Calculated properties

AlGa3In2Sb6 [Pm], neutral aluminum-on-gallium antisite (site 3 of 3), 24-atom cell, from the pure elements
functional: HSE06 hybrid DFT
remark: doubtful: it includes the strain energy of another functional's geometry
formation energy E_f: -0.1 eV

Ag4CaY3 [P4/mmm], neutral yttrium vacancy (site 3 of 3), 32-atom cell, from the pure elements
functional: r2SCAN meta-GGA
formation energy E_f: 2.3 eV